Calculated properties

bixbyite-type Y2O3(111) with 6.2 HF per nm² adsorbed on the clean surface, simulation cell with a 1.94 nm² cross-section parallel to the surface by r²SCAN+rVV10 (remark: a rebuilt layer, which a real surface needn't reach; from a provisional projection) => mean F-Y ICOHP (added F bonded to 3 Y) -2.36 eV, mean F-Y bond order ICOBI (added F bonded to 3 Y) 0.25